Calculated properties

| Compound | Case | Method | Remark | Result |
|---|---|---|---|---|
| protonolysis reaction RhF₆(g) + N₂H₄(g) → Rh(NH₂NH)F₅(g) + HF(g) | - | transition-state theory with Eckart tunneling on PW6B95-D3(BJ)//ωB97X-D3(BJ) | the same calculation in ωB97M-V missed its lab check on rates; in ωB97M-V at 300 °C it's limited by collisions, so only an upper bound; overstated, as the saddle lies below the reactants | log10 of the high-pressure-limit rate constant (cm³ molecule⁻¹ s⁻¹) at 100 °C -9.4; log10 of the high-pressure-limit rate constant (cm³ molecule⁻¹ s⁻¹) at 200 °C -9.3; log10 of the high-pressure-limit rate constant (cm³ molecule⁻¹ s⁻¹) at 300 °C -9.3; log10 of the high-pressure-limit rate constant (cm³ molecule⁻¹ s⁻¹) at 400 °C -9.3 |
| protonolysis reaction InCl₃(g) + HI(g) → InCl₂I(g) + HCl(g) | - | transition-state theory with Eckart tunneling on PW6B95-D3(BJ)//ωB97X-D3(BJ) | the same calculation in ωB97M-V missed its lab check on rates; overstated, as the saddle lies below the reactants | log10 of the high-pressure-limit rate constant (cm³ molecule⁻¹ s⁻¹) at 100 °C -11.1; log10 of the high-pressure-limit rate constant (cm³ molecule⁻¹ s⁻¹) at 200 °C -11.5; log10 of the high-pressure-limit rate constant (cm³ molecule⁻¹ s⁻¹) at 300 °C -11.7; log10 of the high-pressure-limit rate constant (cm³ molecule⁻¹ s⁻¹) at 400 °C -11.9 |
| ligand redistribution NbF₅(g) + SiH₂Cl₂(g) → NbHF₄(g) + SiHCl₂F(g) | - | transition-state theory with Eckart tunneling on PBE0-D3(BJ)//ωB97X-D3(BJ) | not checked against measurements | log10 of the high-pressure-limit rate constant (cm³ molecule⁻¹ s⁻¹) at 100 °C -23.7; log10 of the high-pressure-limit rate constant (cm³ molecule⁻¹ s⁻¹) at 200 °C -21.8; log10 of the high-pressure-limit rate constant (cm³ molecule⁻¹ s⁻¹) at 300 °C -20.6; log10 of the high-pressure-limit rate constant (cm³ molecule⁻¹ s⁻¹) at 400 °C -19.7 |
| gas-phase silylation Co(tmeda)Cl2 + Si2H6 → Co(tmeda)(SiH3)Cl + SiH3Cl | tmeda: tetramethylethylenediamine | transition-state theory with Eckart tunneling on PW6B95-D3(BJ)//ωB97X-D3(BJ) | not checked against measurements | log10 of the high-pressure-limit rate constant (cm³ molecule⁻¹ s⁻¹) at 100 °C -31.5; log10 of the high-pressure-limit rate constant (cm³ molecule⁻¹ s⁻¹) at 200 °C -28.1; log10 of the high-pressure-limit rate constant (cm³ molecule⁻¹ s⁻¹) at 300 °C -25.9; log10 of the high-pressure-limit rate constant (cm³ molecule⁻¹ s⁻¹) at 400 °C -24.3 |
| gas-phase silylation reaction GeCl₄ + SiH₂Cl₂ → GeCl₃SiHCl₂ + HCl | - | transition-state theory with Eckart tunneling on PBE0-D3(BJ)//ωB97X-D3(BJ) | not checked against measurements | log10 of the high-pressure-limit rate constant (cm³ molecule⁻¹ s⁻¹) at 100 °C -45.4; log10 of the high-pressure-limit rate constant (cm³ molecule⁻¹ s⁻¹) at 200 °C -38.8; log10 of the high-pressure-limit rate constant (cm³ molecule⁻¹ s⁻¹) at 300 °C -34.5; log10 of the high-pressure-limit rate constant (cm³ molecule⁻¹ s⁻¹) at 400 °C -31.4 |
| the gas-phase insertion PtCl2(CO)2 + SiF2 → Pt(SiClF2)Cl(CO)2 | - | transition-state theory with Eckart tunneling on ωB97M-V//ωB97X-D3(BJ) | this method missed its lab check on rates; a lower saddle may exist; overstated, as the saddle lies below the reactants; may be far slower at low pressure | log10 of the high-pressure-limit rate constant (cm³ molecule⁻¹ s⁻¹) at 100 °C -14.3; log10 of the high-pressure-limit rate constant (cm³ molecule⁻¹ s⁻¹) at 200 °C -14.3; log10 of the high-pressure-limit rate constant (cm³ molecule⁻¹ s⁻¹) at 300 °C -14.3; log10 of the high-pressure-limit rate constant (cm³ molecule⁻¹ s⁻¹) at 400 °C -14.3 |
| abstraction MoOF₄(g) + SiCl₃(g) → MoOF₃(g) + SiCl₃F(g) | - | transition-state theory with Eckart tunneling on ωB97M-V//ωB97X-D3(BJ) | not checked against measurements; part of the path wasn't followed, so the barrier may be higher; overstated, as the saddle lies below the reactants | log10 of the high-pressure-limit rate constant (cm³ molecule⁻¹ s⁻¹) at 100 °C -13.9; log10 of the high-pressure-limit rate constant (cm³ molecule⁻¹ s⁻¹) at 200 °C -14.1; log10 of the high-pressure-limit rate constant (cm³ molecule⁻¹ s⁻¹) at 300 °C -14.2; log10 of the high-pressure-limit rate constant (cm³ molecule⁻¹ s⁻¹) at 400 °C -14.3 |
| the gas-phase ligand exchange NbCl5 + Al(C2H5)3 → Nb(C2H5)Cl4 + Al(C2H5)2Cl | - | transition-state theory with Eckart tunneling on r2SCAN-D4//ωB97X-D3(BJ) | not checked against measurements; in ωB97M-V at 300 °C it's limited by collisions, so only an upper bound; overstated, as the saddle lies below the reactants | log10 of the high-pressure-limit rate constant (cm³ molecule⁻¹ s⁻¹) at 100 °C -9.6; log10 of the high-pressure-limit rate constant (cm³ molecule⁻¹ s⁻¹) at 200 °C -9.8; log10 of the high-pressure-limit rate constant (cm³ molecule⁻¹ s⁻¹) at 300 °C -10.5; log10 of the high-pressure-limit rate constant (cm³ molecule⁻¹ s⁻¹) at 400 °C -11.2 |
| gas-phase silylation Pt(CH3)2(cod) + SiH4 → Pt(SiH3)(CH3)(cod) + CH4 | cod: 1,5-cyclooctadiene | transition-state theory with Eckart tunneling on ωB97M-V//ωB97X-D3(BJ) | not checked against measurements | log10 of the high-pressure-limit rate constant (cm³ molecule⁻¹ s⁻¹) at 100 °C -24.0; log10 of the high-pressure-limit rate constant (cm³ molecule⁻¹ s⁻¹) at 200 °C -21.9; log10 of the high-pressure-limit rate constant (cm³ molecule⁻¹ s⁻¹) at 300 °C -20.5; log10 of the high-pressure-limit rate constant (cm³ molecule⁻¹ s⁻¹) at 400 °C -19.5 |
| the gas-phase reaction Ru(chd)(CO)2 + Si(NH2)(OSiH3)3 → RuH(NHSi(OSiH3)3)(chd)(CO)2 | second reactant: a molecular model of an amino group on oxide; surface modeled: silicon oxynitride; chd: 1,3-cyclohexadiene | transition-state theory with Eckart tunneling on PW6B95-D3(BJ)//ωB97X-D3(BJ) | not checked against measurements; the pair has a much lower bound form, so the molecule may stay on the site instead | log10 of the high-pressure-limit rate constant (cm³ molecule⁻¹ s⁻¹) at 100 °C -26.9; log10 of the high-pressure-limit rate constant (cm³ molecule⁻¹ s⁻¹) at 200 °C -25.1; log10 of the high-pressure-limit rate constant (cm³ molecule⁻¹ s⁻¹) at 300 °C -23.8; log10 of the high-pressure-limit rate constant (cm³ molecule⁻¹ s⁻¹) at 400 °C -22.8 |
| the gas-phase reaction Si(OCH3)3(CH2CH2CH3) + Si(OH)2(OSiH3)2 → Si(OCH3)2(CH2CH2CH3)(OSi(OH)(OSiH3)2) + CH3OH | second reactant: a molecular model of a geminal silanol; surface modeled: silica | transition-state theory with Eckart tunneling on ωB97M-V//ωB97X-D3(BJ) | not checked against measurements | log10 of the high-pressure-limit rate constant (cm³ molecule⁻¹ s⁻¹) at 100 °C -26.8; log10 of the high-pressure-limit rate constant (cm³ molecule⁻¹ s⁻¹) at 200 °C -25.0; log10 of the high-pressure-limit rate constant (cm³ molecule⁻¹ s⁻¹) at 300 °C -23.8; log10 of the high-pressure-limit rate constant (cm³ molecule⁻¹ s⁻¹) at 400 °C -22.9 |
| gas-phase oxidative addition Rh(acac)(cod) + NH3 → RhH(acac)(NH2)(cod) | acac: acetylacetonate, cod: 1,5-cyclooctadiene | transition-state theory with Eckart tunneling on PW6B95-D3(BJ)//ωB97X-D3(BJ) | the same calculation in ωB97M-V missed its lab check on rates; may be far slower at low pressure | log10 of the high-pressure-limit rate constant (cm³ molecule⁻¹ s⁻¹) at 100 °C -38.0; log10 of the high-pressure-limit rate constant (cm³ molecule⁻¹ s⁻¹) at 200 °C -32.8; log10 of the high-pressure-limit rate constant (cm³ molecule⁻¹ s⁻¹) at 300 °C -29.3; log10 of the high-pressure-limit rate constant (cm³ molecule⁻¹ s⁻¹) at 400 °C -26.9 |
| the gas-phase abstraction Nb((CH3)3CN)(N(CH3)2)3 + H → Nb(CH3C(CH2)(CH3)N)(N(CH3)2)3 + H2 | - | transition-state theory with Eckart tunneling on ωB97M-V//ωB97X-D3(BJ) | not checked against measurements | log10 of the high-pressure-limit rate constant (cm³ molecule⁻¹ s⁻¹) at 100 °C -16.0; log10 of the high-pressure-limit rate constant (cm³ molecule⁻¹ s⁻¹) at 200 °C -14.9; log10 of the high-pressure-limit rate constant (cm³ molecule⁻¹ s⁻¹) at 300 °C -14.0; log10 of the high-pressure-limit rate constant (cm³ molecule⁻¹ s⁻¹) at 400 °C -13.4 |
| ligand redistribution WOCl₄(g) + Al(CH₃)₃(g) → WO(CH₃)Cl₃(g) + Al(CH₃)₂Cl(g) | - | transition-state theory with Eckart tunneling on ωB97M-V//ωB97X-D3(BJ) | not checked against measurements; overstated, as the saddle lies below the reactants | log10 of the high-pressure-limit rate constant (cm³ molecule⁻¹ s⁻¹) at 100 °C -11.2; log10 of the high-pressure-limit rate constant (cm³ molecule⁻¹ s⁻¹) at 200 °C -12.0; log10 of the high-pressure-limit rate constant (cm³ molecule⁻¹ s⁻¹) at 300 °C -12.6; log10 of the high-pressure-limit rate constant (cm³ molecule⁻¹ s⁻¹) at 400 °C -12.9 |
| gas-phase reaction HfCpCl3 + B(OH)(OSiH3)2 → Hf(OB(OSiH3)2)CpCl2 + HCl | second reactant: a molecular model of boron's hydroxyl; surface modeled: silica | transition-state theory with Eckart tunneling on r2SCAN-D4//ωB97X-D3(BJ) | not checked against measurements | log10 of the high-pressure-limit rate constant (cm³ molecule⁻¹ s⁻¹) at 100 °C -18.9; log10 of the high-pressure-limit rate constant (cm³ molecule⁻¹ s⁻¹) at 200 °C -18.4; log10 of the high-pressure-limit rate constant (cm³ molecule⁻¹ s⁻¹) at 300 °C -18.0; log10 of the high-pressure-limit rate constant (cm³ molecule⁻¹ s⁻¹) at 400 °C -17.8 |
| gas-phase reaction SiCl(CH3)3 + cyclo[OSiH2OSiH2OSiH2] → Si(CH3)3(OSiH2OSiH2OSiH2Cl) | second reactant: a molecular model of a siloxane ring of three Si; surface modeled: silica | transition-state theory with Eckart tunneling on PW6B95-D3(BJ)//ωB97X-D3(BJ) | not checked against measurements; part of the path wasn't followed, so the barrier may be higher | log10 of the high-pressure-limit rate constant (cm³ molecule⁻¹ s⁻¹) at 100 °C -34.8; log10 of the high-pressure-limit rate constant (cm³ molecule⁻¹ s⁻¹) at 200 °C -30.7; log10 of the high-pressure-limit rate constant (cm³ molecule⁻¹ s⁻¹) at 300 °C -27.9; log10 of the high-pressure-limit rate constant (cm³ molecule⁻¹ s⁻¹) at 400 °C -26.0 |
| gas-phase reaction MoO2Br2 + Si(OH)2(OSiH3)2 → MoO(OSi(OH)(OSiH3)2)(OH)Br2 | second reactant: a molecular model of a geminal silanol; surface modeled: silica | transition-state theory with Eckart tunneling on r2SCAN-D4//ωB97X-D3(BJ) | not checked against measurements | log10 of the high-pressure-limit rate constant (cm³ molecule⁻¹ s⁻¹) at 100 °C -23.7; log10 of the high-pressure-limit rate constant (cm³ molecule⁻¹ s⁻¹) at 200 °C -22.4; log10 of the high-pressure-limit rate constant (cm³ molecule⁻¹ s⁻¹) at 300 °C -21.6; log10 of the high-pressure-limit rate constant (cm³ molecule⁻¹ s⁻¹) at 400 °C -20.9 |
| RhCl(CO) + H₂O → RhH(OH)Cl(CO) (gas phase, oxidative addition) | - | transition-state theory with Eckart tunneling on PBE0-D3(BJ)//ωB97X-D3(BJ) | the same calculation in ωB97M-V missed its lab check on rates; needs a change of spin, so may be far slower; may be far slower at low pressure | log10(k∞/cm³ molecule⁻¹ s⁻¹) at 100 °C on the singlet surface -19.4; log10(k∞/cm³ molecule⁻¹ s⁻¹) at 200 °C on the singlet surface -18.0; log10(k∞/cm³ molecule⁻¹ s⁻¹) at 300 °C on the singlet surface -17.0; log10(k∞/cm³ molecule⁻¹ s⁻¹) at 400 °C on the singlet surface -16.3 |
| the gas-phase oxidative addition Mo(CO)5 + CH3CH2I → Mo(C2H5)I(CO)5 | - | transition-state theory with Eckart tunneling on PW6B95-D3(BJ)//ωB97X-D3(BJ) | the same calculation in ωB97M-V missed its lab check on rates; may be far slower at low pressure; backside and radical paths weren't searched | log10 of the high-pressure-limit rate constant (cm³ molecule⁻¹ s⁻¹) at 100 °C -22.5; log10 of the high-pressure-limit rate constant (cm³ molecule⁻¹ s⁻¹) at 200 °C -20.9; log10 of the high-pressure-limit rate constant (cm³ molecule⁻¹ s⁻¹) at 300 °C -19.8; log10 of the high-pressure-limit rate constant (cm³ molecule⁻¹ s⁻¹) at 400 °C -19.0 |
| gas-phase protolysis Ir(acac)(CO)2 + HCl → IrCl(CO)2 + Hacac | Hacac: acetylacetone (enol), acac: acetylacetonate | transition-state theory with Eckart tunneling on r2SCAN-D4//ωB97X-D3(BJ) | the same calculation in ωB97M-V missed its lab check on rates | log10 of the high-pressure-limit rate constant (cm³ molecule⁻¹ s⁻¹) at 100 °C -22.0; log10 of the high-pressure-limit rate constant (cm³ molecule⁻¹ s⁻¹) at 200 °C -20.1; log10 of the high-pressure-limit rate constant (cm³ molecule⁻¹ s⁻¹) at 300 °C -18.8; log10 of the high-pressure-limit rate constant (cm³ molecule⁻¹ s⁻¹) at 400 °C -17.9 |
| gas-phase silylation reaction SiCl₄ + Si₂H₆ → SiH₃SiCl₃ + SiH₃Cl | - | transition-state theory with Eckart tunneling on r2SCAN-D4//ωB97X-D3(BJ) | not checked against measurements | log10 of the high-pressure-limit rate constant (cm³ molecule⁻¹ s⁻¹) at 100 °C -49.6; log10 of the high-pressure-limit rate constant (cm³ molecule⁻¹ s⁻¹) at 200 °C -42.1; log10 of the high-pressure-limit rate constant (cm³ molecule⁻¹ s⁻¹) at 300 °C -37.2; log10 of the high-pressure-limit rate constant (cm³ molecule⁻¹ s⁻¹) at 400 °C -33.7 |
| gas-phase reaction CoCp(CO)2 + Si(CH3)(OSiH3)3 → Co(CH3)(CO)2 + Si(OSiH3)3(cyclo[CHCHCHCHCH]) | second reactant: a molecular model of a methyl; surface modeled: a low-k organosilicate | transition-state theory with Eckart tunneling on r2SCAN-D4//ωB97X-D3(BJ) | not checked against measurements; needs a change of spin, so may be far slower | log10 k (k in cm³ molecule⁻¹ s⁻¹, 100 °C, triplet path, high-pressure limit) -54.9; log10 k (k in cm³ molecule⁻¹ s⁻¹, 200 °C, triplet path, high-pressure limit) -46.7; log10 k (k in cm³ molecule⁻¹ s⁻¹, 300 °C, triplet path, high-pressure limit) -41.2; log10 k (k in cm³ molecule⁻¹ s⁻¹, 400 °C, triplet path, high-pressure limit) -37.4 |
| protonolysis reaction Al(C₂H₅)₃(g) + HI(g) → Al(C₂H₅)₂I(g) + C₂H₆(g) | - | transition-state theory with Eckart tunneling on PBE0-D3(BJ)//ωB97X-D3(BJ) | the same calculation in ωB97M-V missed its lab check on rates; overstated, as the saddle lies below the reactants | log10 of the high-pressure-limit rate constant (cm³ molecule⁻¹ s⁻¹) at 100 °C -11.3; log10 of the high-pressure-limit rate constant (cm³ molecule⁻¹ s⁻¹) at 200 °C -11.7; log10 of the high-pressure-limit rate constant (cm³ molecule⁻¹ s⁻¹) at 300 °C -12.0; log10 of the high-pressure-limit rate constant (cm³ molecule⁻¹ s⁻¹) at 400 °C -12.2 |
| gas-phase protolysis Pt(MeCp)(CH3)3 + CH3CH(CH3)OH → Pt(CH3CH(CH3)O)(MeCp)(CH3)2 + CH4 | - | transition-state theory with Eckart tunneling on ωB97M-V//ωB97X-D3(BJ) | this method missed its lab check on rates | log10 of the high-pressure-limit rate constant (cm³ molecule⁻¹ s⁻¹) at 100 °C -41.4; log10 of the high-pressure-limit rate constant (cm³ molecule⁻¹ s⁻¹) at 200 °C -36.2; log10 of the high-pressure-limit rate constant (cm³ molecule⁻¹ s⁻¹) at 300 °C -32.7; log10 of the high-pressure-limit rate constant (cm³ molecule⁻¹ s⁻¹) at 400 °C -30.3 |
| gas-phase protolysis Ni(CH2CHCH2)Cp + HCOOH → Ni(CH2CHCH2)(HCOO) + CpH | - | transition-state theory with Eckart tunneling on PBE0-D3(BJ)//ωB97X-D3(BJ) | the same calculation in ωB97M-V missed its lab check on rates; part of the path wasn't followed, so the barrier may be higher | log10 of the high-pressure-limit rate constant (cm³ molecule⁻¹ s⁻¹) at 100 °C -21.6; log10 of the high-pressure-limit rate constant (cm³ molecule⁻¹ s⁻¹) at 200 °C -20.2; log10 of the high-pressure-limit rate constant (cm³ molecule⁻¹ s⁻¹) at 300 °C -19.2; log10 of the high-pressure-limit rate constant (cm³ molecule⁻¹ s⁻¹) at 400 °C -18.5 |
| ligand redistribution ZrF₄(g) + Si₂H₆(g) → ZrHF₃(g) + SiH₃SiH₂F(g) | - | transition-state theory with Eckart tunneling on PBE0-D3(BJ)//ωB97X-D3(BJ) | not checked against measurements | log10 of the high-pressure-limit rate constant (cm³ molecule⁻¹ s⁻¹) at 100 °C -27.4; log10 of the high-pressure-limit rate constant (cm³ molecule⁻¹ s⁻¹) at 200 °C -24.6; log10 of the high-pressure-limit rate constant (cm³ molecule⁻¹ s⁻¹) at 300 °C -22.7; log10 of the high-pressure-limit rate constant (cm³ molecule⁻¹ s⁻¹) at 400 °C -21.4 |
| ligand redistribution ScCl₃(g) + SiH₂I₂(g) → ScCl₂I(g) + SiH₂ClI(g) | - | transition-state theory with Eckart tunneling on r2SCAN-D4//ωB97X-D3(BJ) | not checked against measurements | log10 of the high-pressure-limit rate constant (cm³ molecule⁻¹ s⁻¹) at 100 °C -16.6; log10 of the high-pressure-limit rate constant (cm³ molecule⁻¹ s⁻¹) at 200 °C -16.3; log10 of the high-pressure-limit rate constant (cm³ molecule⁻¹ s⁻¹) at 300 °C -16.0; log10 of the high-pressure-limit rate constant (cm³ molecule⁻¹ s⁻¹) at 400 °C -15.8 |
| gas-phase oxidative addition CoCp(CO) + CH3CH2I → Co(C2H5)CpI(CO) | - | transition-state theory with Eckart tunneling on PW6B95-D3(BJ)//ωB97X-D3(BJ) | the same calculation in ωB97M-V missed its lab check on rates; needs a change of spin, so may be far slower; may be far slower at low pressure; backside and radical paths weren't searched | log10 k (k in cm³ molecule⁻¹ s⁻¹, 100 °C, triplet path, high-pressure limit) -22.1; log10 k (k in cm³ molecule⁻¹ s⁻¹, 200 °C, triplet path, high-pressure limit) -20.5; log10 k (k in cm³ molecule⁻¹ s⁻¹, 300 °C, triplet path, high-pressure limit) -19.5; log10 k (k in cm³ molecule⁻¹ s⁻¹, 400 °C, triplet path, high-pressure limit) -18.7 |
| gas-phase reaction MoCl5 + SiH(OSiH3)3 → Mo(Si(OSiH3)3)Cl4 + HCl | second reactant: a molecular model of a hydride; surface modeled: silica | transition-state theory with Eckart tunneling on PW6B95-D3(BJ)//ωB97X-D3(BJ) | not checked against measurements; another of the model's groups binds in the highest saddle, which may lie too low | log10 of the high-pressure-limit rate constant (cm³ molecule⁻¹ s⁻¹) at 100 °C -23.8; log10 of the high-pressure-limit rate constant (cm³ molecule⁻¹ s⁻¹) at 200 °C -22.2; log10 of the high-pressure-limit rate constant (cm³ molecule⁻¹ s⁻¹) at 300 °C -21.1; log10 of the high-pressure-limit rate constant (cm³ molecule⁻¹ s⁻¹) at 400 °C -20.3 |
| gas-phase abstraction Ru(EtCp)(dmpd) + CH3 → Ru(CH3C(CH2)CHC(CH2)CH2)(EtCp) + CH4 | dmpd: 2,4-dimethylpentadienyl | transition-state theory with Eckart tunneling on r2SCAN-D4//ωB97X-D3(BJ) | not checked against measurements | log10 of the high-pressure-limit rate constant (cm³ molecule⁻¹ s⁻¹) at 100 °C -16.1; log10 of the high-pressure-limit rate constant (cm³ molecule⁻¹ s⁻¹) at 200 °C -15.6; log10 of the high-pressure-limit rate constant (cm³ molecule⁻¹ s⁻¹) at 300 °C -15.2; log10 of the high-pressure-limit rate constant (cm³ molecule⁻¹ s⁻¹) at 400 °C -14.9 |
| formation of RuH(dmbd)(CH₃)(CO)₂ by gas-phase oxidative addition of CH₄ to Ru(dmbd)(CO)₂ | dmbd: 2,3-dimethylbutadiene | transition-state theory with Eckart tunneling on r2SCAN-D4//ωB97X-D3(BJ) | the same calculation in ωB97M-V missed its lab check on rates; may be far slower at low pressure | log10 of the high-pressure-limit rate constant (cm³ molecule⁻¹ s⁻¹) at 100 °C -21.8; log10 of the high-pressure-limit rate constant (cm³ molecule⁻¹ s⁻¹) at 200 °C -20.1; log10 of the high-pressure-limit rate constant (cm³ molecule⁻¹ s⁻¹) at 300 °C -18.8; log10 of the high-pressure-limit rate constant (cm³ molecule⁻¹ s⁻¹) at 400 °C -17.9 |
| Pt(CH₂CHCH₂)₂ + HI → PtH(CH₂CHCH₂)₂I (gas phase, oxidative addition) | - | transition-state theory with Eckart tunneling on PW6B95-D3(BJ)//ωB97X-D3(BJ) | the same calculation in ωB97M-V missed its lab check on rates; may be far slower at low pressure | log10 of the high-pressure-limit rate constant (cm³ molecule⁻¹ s⁻¹) at 100 °C -17.2; log10 of the high-pressure-limit rate constant (cm³ molecule⁻¹ s⁻¹) at 200 °C -16.4; log10 of the high-pressure-limit rate constant (cm³ molecule⁻¹ s⁻¹) at 300 °C -15.8; log10 of the high-pressure-limit rate constant (cm³ molecule⁻¹ s⁻¹) at 400 °C -15.4 |